DFT results

Task: estimate the r²SCAN+D3(BJ) result for BiSb3As4Te4 (Cm).
Answer: average of the 4 shortest interatomic distances from the Te site 3.065 Å

Q: What does HSE06 hybrid DFT give for KAlTe2 (P4_2/m) (+1.5% biaxial strain in the (001) plane)?
A: The average electron effective mass is 0.73 m₀.

Q: What does r2SCAN meta-GGA give for LaPdCuZn (R3m) (-1% biaxial strain in the (0001) plane)?
A: The a is 4.315 Å, the c-axis lattice parameter is 14.78 Å, the density ρ is 7.821 g/cc, the mean nearest-neighbour distance is 2.658 Å, the distance from palladium to the closest atom in its first coordination shell is 2.570 Å and the longest center-to-vertex distance in the Pd coordination polyhedron is 3.122 Å.

Q: What does DFT (PBEsol) give for MnCoFe2 (P4/mmm) (+1.5% uniaxial strain along [001], other dimensions held)?
A: The electronic DOS in a window of about ±0.2 eV centered on the Fermi energy is 1.122 states/eV per atom, the mean Fermi velocity ⟨vF⟩ is 2.085 10⁵ m/s, the spin polarization near EF is 7.83 %, the largest atomic spin magnetic moment is 2.302 μ_B, the MAE (positive for easy axis) is 0.025 meV per atom and the MAE per unit volume (positive for easy-axis anisotropy) is 0.362 MJ/m³.